Computed values

When monoclinic HfO₂ (temperature: 300) is calculated with Boltzmann equation in the hybrid HSE06, the average lattice thermal conductivity at 300 K from the Boltzmann transport equation (HSE06) is 12.13 W/(m·K), the lowest directional lattice thermal conductivity at 300 K from the Boltzmann transport equation with HSE06 is 10.32 W/(m·K), the ratio of maximum to minimum directional lattice thermal conductivity at 300 K from the Boltzmann transport equation with HSE06 is 1.28, the average phonon broadening relative to mode frequency at 300 K from the BTE with the HSE06 hybrid functional is 1.40 % and the wave-like tunneling fraction of κ_L at 300 K from the Boltzmann transport equation with HSE06 is 3.00 %. Experimentally, HfO2 (P21/c) has a thermal conductivity of 1.14 W/(m K) (monoclinic).